First-principles data

Formula & Space group & System & Method & Result & experimental value \\
\hline
IrPb & P63/mmc, no. 194 & - & PBEsol & G 50 GPa; Young's modulus (Y) 136 GPa & - \\
In7Te8I5 & P1, no. 1 & - & r²SCAN+rVV10 & volume 38.5 Å3/atom & - \\
orthorhombic Ba2SiO4 & - & - & a search for surface states (r²SCAN) & calculated in-gap extent of occupied surface states above the bulk VBM 0.27 eV & - \\
GaO & Pbca & - & r2SCAN & calculated direct band gap 2.34 eV & - \\
Ag8Au2Te5Br30 & P-1 & - & r2SCAN & formation energy from the elements -0.39 eV per atom & - \\
NbRh5 & Cmmm, no. 65 & - & r2SCAN & density 11.79 g/cm3; formation energy with respect to competing phases 12 meV per atom; cohesive energy 5.98 eV per atom; total DOS at the Fermi energy 0.73 per eV per atom & - \\
In3TaSe4 & I-43m, no. 217 & - & HSE06 & calculated direct band gap 2.19 eV & - \\
CuHgBe2GaTe5 & C2 & interstitial H & r²SCAN+rVV10, against HSE06's band edges & energy separation between the deepest defect level and the nearest band edge 0.58 eV; position of the defect's donor level below E_CBM 0.94 eV; acceptor level above the VBM 0.58 eV; H⁺ interstitial formation energy at the valence band edge 1.36 eV & - \\
Ta3SeI4Br3 & P63mc, no. 186 & - & r²SCAN+rVV10 & formation energy from the elements -0.81 eV per atom & - \\
Sc4V6C9 & P2/m, no. 10 & - & r2SCAN & volume 10.6 Å3/atom & - \\
ordered Mg0.75Zn0.25O & Pm-3m, no. 221 & - & HSE06 & calculated band gap 4.25 eV & - \\
CaAgBi2 & P4/nmm, no. 129 & - & r²SCAN+rVV10 & volume 26.7 Å3/atom & - \\
CrTiO3 & P-1, no. 2 & - & r²SCAN+U & volume 10.3 Å3/atom & - \\
TlCuGaO4 & P21/m, no. 11 & - & r2SCAN & formation energy from the elements -1.22 eV per atom & - \\
CaSnTeO6 & P312, no. 149 & - & r²SCAN+rVV10 & net spin moment 0.00 μB/atom & - \\
RuNbO4 & P-421m, no. 113 & - & r2SCAN & density 6.43 g/cm3; cohesive energy 6.12 eV per atom & - \\
9R perovskite BaSiO3 & - & - & r2SCAN & formation energy from the elements -2.99 eV per atom & BaSiO3 (P212121): formation enthalpy -1620.5 kJ/mol, or -3.359 eV/atom (298 K) \\
Mo15N16(22-1) surface & Cm, no. 8 & - & r2SCAN & surface energy γ 2.38 J m⁻² & - \\
CsRbNa2HfO4 & Ima2, no. 46 & - & r²SCAN+rVV10 & calculated direct band gap 3.80 eV & - \\
VO2F & P212121 & (120) surface & r²SCAN+rVV10 & surface energy γ 0.45 J m⁻² & - \\
LiBaP & P4/nmm, no. 129 & - & HSE06 & net spin moment 0.00 μB/atom & - \\
B2F4 & P21/c, no. 14 & - & r²SCAN+rVV10 & formation energy from the elements -2.54 eV per atom & - \\
Na3AuO2 & Ibam, no. 72 & - & evGW0 from r²SCAN & lowest direct quasiparticle bandgap at the evGW₀ level 3.66 eV & - \\
Li2Ir & P63/mmc, no. 194 & - & r2SCAN & volume 14.5 Å3/atom & - \\